Simulation summary

When ordered Sc₀.₅In₀.₂₅Al₀.₁₂₅Ga₀.₁₂₅N in Fmm2 is calculated with HSE03 (remark: doubtful: it includes the strain energy of another functional's geometry), the mixing enthalpy with respect to Pmm2 Sc₂InAlN₄ and Pmm2 Sc₂InGaN₄ is -1.357 meV/atom.